Computed values

* Ba3Cr(BO3)3 (R-3, no. 148): r²SCAN+U Pugh's ductility index (B/G) 2.04, speed of sound (longitudinal) 5.56 km/s, shear wave velocity 3.03 km/s, average sound velocity 3.38 km/s, Debye temperature TD 426 K, κL,min 1.2 W/m-K
* C2H6O6P2Pu (P2_1/c, no. 14): r²SCAN+rVV10 energy separation between the spin-up and spin-down valence band maxima 1.03 eV, onset of opposite-spin states above the bottom of the conduction band 0.97 eV
* TaO2Cl (Cmcm): r²SCAN+rVV10 first-neighbor distance r(Ta–O) 1.91 Å, first-neighbor distance r(Ta–Cl) 2.62 Å
* Nb6Mo5Ir (Immm, no. 71): r²SCAN stiffness matrix element C44 76.9 GPa, stiffness matrix element C55 140 GPa, stiffness matrix element C66 79.3 GPa
* Y5Te4S (I4/mmm, no. 139): r²SCAN+rVV10 Drude plasma energy ħΩ_p 3.62 eV, root-mean-square Fermi velocity 5.94 ×10⁵ m/s, interconnect figure of merit ρλ 23.6 ×10⁻¹⁶ Ω m², minimum plasma frequency 0.89 eV, maximum Drude plasma frequency 4.39 eV, ρλ product along the best axis 16.2 ×10⁻¹⁶ Ω m²
* SrAu2Bi4 (Cmmm, no. 65): r²SCAN+rVV10 R(450 nm) 53 %, R(550 nm) 64 %, R(633 nm) 69 %, R(650 nm) 70 %
* Sr3ScP3 (Pnma, no. 62): r²SCAN+rVV10 shifted to the HSE06 gap refractive index at 589 nm for light polarized along a 3.29, refractive index along the b axis at 589 nm 3.26, refractive index along the c axis at 589 nm 3.47
* BaMg5Sn2 (Immm): r²SCAN average volume per atom 27.4 A^3/atom
* AgIrO4 (P-1, no. 2): r²SCAN logarithmic volume derivative of the magnetic moment 1.21, bulk modulus under hydrostatic loading 77.5 GPa
* TlSrRhF6 (Imma, no. 74): r²SCAN effective mass of electrons 2.30 m_0
* TiCuGaSi (P4/nmm, no. 129): r²SCAN mean Bader charge on titanium atoms 1.31 e, mean Bader charge on copper atoms -0.31 e, mean Bader charge on gallium atoms -0.32 e, mean Bader charge on silicon atoms -0.68 e
* FeGa2Cl8 (C2/c, no. 15): r²SCAN+U+rVV10 average volume per atom 25.1 A^3/atom